formula  space group  case  functional  remark  result
inverse perovskite Sr3GeO  Pnma, orthorhombic  Si on the Ge site (SiGe), site fraction 1/8  HSE06  -  calculated widest gap near the Fermi level 0.734 eV; calculated gap between filled and empty levels 0.734 eV
PtAgCu2  I4/mmm  Au substituting for Cu, 1 in 16  HSE06  -  substitution energy 0.3 eV
CsCd2BO3Cl2  R32, rhombohedral  -  PBEsol+D3  -  hole mass (harmonic mean over directions) 2.086 m_e; shear modulus (Hill average) 7.16 GPa; Young's modulus (Hill average) 19.60 GPa; elastic constant C11 66.32 GPa; elastic constant C12 33.66 GPa; elastic constant C13 19.22 GPa
Mg5Sc6Al  Cmmm  neutral Sc vacancy (next to 2 Al, 6 Mg and 6 Sc), 36-atom cell, from the pure elements  HSE06  doubtful: it includes the strain energy of another functional's geometry  defect formation energy 1.8 eV
SbAsTe3  Pnma, orthorhombic  freestanding sheet, 3 layers thick  HSE06+D3  -  mean distance to the nearest neighbour 2.800 Å; height between the outermost atoms 21.36 Å; mean spacing of the layers 7.476 Å
CuGaAl  P4/nmm, tetragonal  -  MGGAC  -  density of states within about 0.4 eV of the Fermi level 0.263 states/eV per atom
MgCdZn4Te6  Pmm2, orthorhombic  neutral Te self-interstitial (Te_i), 24-atom supercell  HSE06  -  calculated widest gap near the Fermi level 1.463 eV; calculated gap between filled and empty levels 1.463 eV
CaPb  P4/mmm  (110) surface, 10.1 Å film  SOGGA  doubtful: it includes the strain energy of another functional's geometry  surface energy 0.6 J/m²
Pt4Ni4Ga  I4/mmm, tetragonal  -  PBEsol  -  transverse speed of sound in a polycrystal 2.424 km/s; elastic Debye temperature 345.9 K
CsLiZrF6  P312, trigonal  -  PET-MAD-S 1.6 (machine-learned potential)  -  bulk modulus 27 GPa
ordered GeS0.125Se0.875  Pm, monoclinic  Br on the Se site (BrSe) (site 3 of 5), site fraction 1/14  r2SCAN+rVV10  -  calculated widest gap near the Fermi level 1.003 eV; calculated gap between filled and empty levels 0.000 eV
Rh2NiGe  Fm-3m, cubic  neutral Ge on the Rh site (GeRh), 32-atom supercell  r2SCAN+rVV10  -  density of states within about 0.4 eV of the Fermi level 0.792 states/eV per atom; spin polarisation near the Fermi level -47.76 %; net spin moment of the cell 7.773 μB; largest spin moment on one atom 0.730 μB